Simulation summary

| Formula | Space group | System | Method | Remark | net spin moment [Bohr magnetons per atom] |
|---|---|---|---|---|---|
| cubic MoFeIrGe | F4̄3m | - | PBEsol+SOC | not the ground state | 0.57 |
| cubic NbCu₂ | Fd3̄m | - | rSCAN | - | 0.43 |
| tetragonal Mo₂Mn | I4/mmm | - | r²SCAN+SOC | not the ground state | 0.75 |
| Co5Ir | P4/mmm | -1% biaxial strain in the (001) plane | r2SCAN | - | 1.67 |